formula, symmetry, system, theory, remark, phonon-scattering resonance frequency f_res [THz]
diamond cubic elemental silicon, "Fd-3m, no. 227", "substitutional vanadium impurity, charge -1, 2 unpaired electrons", r²SCAN + T-matrix, not checked against measurements; leaves out scattering by the defect's spin or reorientation, 3.1
C, Fd-3m, "interstitial Mg, charge +2", PBEsol (partly with r²SCAN force constants) + T-matrix, "not checked against measurements; from a small supercell, whose images affect the defect strongly", 10
beta-gallium sesquioxide, "C2/m, no. 12", "oxygen vacancies, fourfold O site, neutral", PBEsol (partly with r²SCAN force constants) + T-matrix, not checked against measurements; a lower structure may have been missed; this charge state may not be the stable one, 2.0
3C-SiC, F-43m, "La on Si's site, neutral, 1 unpaired electron", PBEsol (partly with r²SCAN force constants) + T-matrix, "not checked against measurements; leaves out scattering by the defect's spin or reorientation; from a small supercell, whose images affect the defect strongly; sensitive to a small gap between the defect's levels", 1.7
wurtzite gallium mononitride, "P63mc, no. 186", "Bi substituting for Ga, neutral", PBEsol (partly with r²SCAN force constants) + T-matrix, not checked against measurements, 2.1
cubic indium monoarsenide, "F-43m, no. 216", "Ti substituting for In, charge +1", r²SCAN + T-matrix, not checked against measurements; the defect's scattering is probably a little low; a weak resonance can come from the cell's size; the host's gap nearly or wholly closes in this functional, 2.4
zinc-blende GaAs, F-43m, "interstitial Cu, charge +1", PBEsol (partly with r²SCAN force constants) + T-matrix, "not checked against measurements; the defect's scattering is probably a little low; a weak resonance can come from the cell's size; rough, as an atom is too loosely held to be harmonic; rough, as it relaxed to another structure than r2SCAN's; that move may be an artifact of one k-point", 1.2
rhombohedral ZnInGaO4 (IGZO), "R3m, no. 160", "Pt substituting for Zn, ordered model, charge +2, 2 unpaired electrons", PBEsol (partly with r²SCAN force constants) + T-matrix, "not checked against measurements; the defect's scattering is probably a little low; a weak resonance can come from the cell's size; leaves out scattering by the defect's spin or reorientation; the real, disordered material conducts heat much less well", 1.2
c-boron nitride, -, "O at an interstitial site, charge +1, 1 unpaired electron", HSE06 (partly with r²SCAN force constants) + T-matrix, "not checked against measurements; the defect's scattering is probably a little low; a weak resonance can come from the cell's size; leaves out scattering by the defect's spin or reorientation; from a small supercell, whose images affect the defect strongly", 10
wurtzite aluminium nitride, -, "Y substituting for Al, neutral", HSE06 (partly with r²SCAN force constants) + T-matrix, not checked against measurements, 3.7
zinc-blende aluminum monophosphide, "F-43m, no. 216", "W substituting for Al, charge +1, 2 unpaired electrons", PBEsol (partly with r²SCAN force constants) + T-matrix, not checked against measurements; the defect's scattering is probably a little low; a weak resonance can come from the cell's size; leaves out scattering by the defect's spin or reorientation, 2.0
β-trisilicon tetranitride, "P63/m, no. 176", "As substituting for N, 6h N site, charge +2, As relaxed off the site, like an interstitial beside a vacancy", r²SCAN + T-matrix, not checked against measurements; the defect's scattering is probably a little low; a weak resonance can come from the cell's size; this method makes the pure crystal's conductivity far too high, 2.8
zinc-blende BP, F-43m, "F on P's site, charge +1, 1 unpaired electron, F relaxed off the site", PBEsol (partly with r²SCAN force constants) + T-matrix, "not checked against measurements; leaves out scattering by the defect's spin or reorientation; from a small supercell, whose images affect the defect strongly", 4.2
periclase (magnesium monoxide), -, "Sn substituting for Mg, neutral", r²SCAN + T-matrix, not checked against measurements, 3.7
cubic boron monoarsenide, "F-43m, no. 216", "W substituting for B, charge -1, W relaxed off the site, like an interstitial beside a vacancy", r²SCAN + T-matrix, "not checked against measurements; rough, as its electronic state depends on the k-points", 2.2